First-principles data

| Compound | Space group | Case | Method | Result |
|---|---|---|---|---|
| Sc2MnNi3 (0001) | P63/mmc, hexagonal | - | r2SCAN meta-GGA | surface energy 1.89 J/m2 |
| LaPt2B | P6222 | (0001) surface | r2SCAN meta-GGA | work function 3.47 eV |